Calculated properties

- ATO-type SiO2 at 340 K and 8 bar, CF4 alone: PBE-D4 −ΔH_ads 34.7 kJ mol⁻¹, diffusion barrier height 0.960 RT, log₁₀[KH/(mmol g⁻¹ bar⁻¹)] 0.667